First-principles data

## the gas-phase reaction W(NtBu)2I2 → W(NtBu)2I + I
a collision-limit estimate on ωB97M-V//PBE0-D3(BJ) results
remark: not checked against measurements
log10 of an upper bound on the high-pressure rate constant in s⁻¹ (200 °C): -14.7
log10 of an upper bound on the high-pressure rate constant in s⁻¹ (300 °C): -9.1
log10 of an upper bound on the high-pressure rate constant in s⁻¹ (400 °C): -5.1

## PH(a) → H(a) + P(a) dissociation step on the Ni/Si-terminated NiSi(111) facet
harmonic transition-state theory on RPBE//rev-vdW-DF2 results
log10 of the forward rate constant in s⁻¹ (200 °C): 11.4
log10 of the forward rate constant in s⁻¹ (300 °C): 11.7
log10 of the forward rate constant in s⁻¹ (400 °C): 12.0
log10 of the backward rate constant in s⁻¹ (300 °C, per site at unit coverages): 4.3

## a-HfO₂ with Pt(111) top and bottom electrodes, Hf atom (bonded to 7 O at 2.06 to 2.27 Å; 5.5 Å into the amorphous HfO2 from the electrode's outer plane) in a stack
r²SCAN ΔSCF results
remark: atoms' shifts narrowly missed their lab check; one small model of the interface; the stack has a lower, rebuilt form; the oxide's binding energies are probably too high
difference of the Hf 4f binding energy from that of gaseous HfF4 (the solid's counted from the Fermi level, and the gas's from the vacuum level): -9.49 eV

## gas-phase oxidative-addition reaction [Rh(acac)(CO)] + CH₄ → [RhH(acac)(CH₃)(CO)], acac: acetylacetonate
ωB97X-D3(BJ) results
remark: a species has a lower, rearranged form
reaction entropy at 298 K and 1 bar: -134.3 J/(mol K)
zero-point contribution to the reaction enthalpy: 0.9 kJ/mol

## freestanding (101)-oriented HfO₂ thin film 8 cation layers thick, cut from the ferroelectric orthorhombic Pca2_1 phase, polar c axis, 1×2 supercell, 3 F⁻ adsorbed on the positive surface and as many O replaced by F on the negative surface per 73 Å² cell
r²SCAN+rVV10 results
remark: not checked against measurements
spacing between cation layers 1 and 2 (counted from the polarization's positive face): 1.654 Å
spacing between cation layers 2 and 3 (counted from the polarization's positive face): 1.851 Å
spacing between cation layers 3 and 4 (counted from the polarization's positive face): 1.745 Å
spacing between cation layers 4 and 5 (counted from the polarization's positive face): 1.845 Å
spacing between cation layers 5 and 6 (counted from the polarization's positive face): 1.783 Å
spacing between cation layers 6 and 7 (counted from the polarization's positive face): 1.848 Å

## N adlayer on the Si-terminated Mo₅Si₃(110) surface, slab cell with a surface area of 1.01 nm²
rev-vdW-DF2 results
remark: the surface itself rearranges; lies above a mixture of thinner and denser layers in rev-vdW-DF2
work function (9.9 per nm²): 5.08 eV
mean Bader charge per adsorbate (9.9 per nm²): -1.99 e
work function (11.9 per nm²): 5.25 eV
mean Bader charge per adsorbate (11.9 per nm²): -2.02 e
work function (13.9 per nm²): 5.36 eV
mean Bader charge per adsorbate (13.9 per nm²): -1.97 e

## amorphous SiO₂ with 4.1 OH groups/nm², C atom (in a molecule with no bond to the surface; bonded to 2 H, N and C; one of 4 alike) of intact adsorbed SiH2(NEt2)2, adsorption density 0.69 nm⁻²
PBEsol ΔSCF on r²SCAN+rVV10 geometries results
remark: not checked against measurements; one small patch, and a learned potential made the glass; the surface is metastable, as it has a lower form
core-level C 1s binding-energy shift (relative to C bonded to 2 H, N and C in gaseous SiH2(NEt2)2): -0.23 eV

## gaseous SnS2, name: tin disulfide
B2GP-PLYP-D3(BJ)//ωB97X-D3(BJ) results
remark: not checked against measurements
adiabatic ionization energy: 9.58 eV
vertical electron affinity: 1.03 eV
adiabatic electron affinity: 2.26 eV
anion vertical detachment energy: 2.91 eV

## O-site N dopant in low-density a-InGaZnO₄ (5.53 g/cc), at the oxygen site with four indium nearest neighbours at 2.13, 2.16, 2.22 and 2.34 Å prior to defect formation
HSE06 results
remark: a learned potential made the glass; not checked against measurements, and a related check on crystals missed; a single hole may be bound too weakly; one site in one model
transition level below conduction band (+1/0): 0.89 eV
transition level below conduction band (0/-1): 0.98 eV
transition level above valence band (+1/0): 1.48 eV
transition level above valence band (0/-1): 1.39 eV

## uncovered (0001) face of cobalt, O atom (bonded to C, and to Co of the surface; one of 3 alike) of intact adsorbed Mo(CO)6, adsorption density 1.19 nm⁻²
PBEsol ΔSCF on r²SCAN+rVV10 geometries results
remark: its lab check passed, but had no case like this; at best metastable, as a reacted form is lower
core-level O 1s binding energy (from the Fermi level, calibrated to one measured line): 530.92 eV

## *CH₃OH → *CH₂OH + *H on the Al/Ni-terminated NiAl(110) facet
harmonic transition-state theory on optB88-vdW//rev-vdW-DF2 results
remark: the same calculation in rev-vdW-DF2 missed its lab check on barriers
log10 of the forward rate constant in s⁻¹ (200 °C): -2.6
log10 of the forward rate constant in s⁻¹ (300 °C): -0.1
log10 of the forward rate constant in s⁻¹ (400 °C): 1.6
log10 of the backward rate constant in s⁻¹ (300 °C, per site at unit coverages): 5.1
log10 of the reaction probability per collision from the gas (300 °C): -9.9

## wurtzite GaN with Zn on 6.25% of the cation sites and Mo on 2.08% of the cation sites, stress-free, one quasi-random Ga44Zn3MoN48 cell, uniform polarization reversal through the layered hexagonal structure
r²SCAN+rVV10 results
mean travel of the anions relative to the cations: 1.273 Å
effective charge of an anion over its travel: -2.98 e